DFT results

Formula; Case; Method; Remark; Forward barrier [eV]; Reverse barrier [eV]
ordinary Si-O bond near the interface of SiO2 with Si(001); 0.7 Å into the amorphous SiO2 from interface 1, total charge 0, reaction: Si-O + NH3 → Si-NH2 + H-O; r2SCAN+rVV10; "one path at one site in one model; the bonds that change differ from those named; more than one step, with one saddle converged; not checked against measurements"; 2.34; 0.70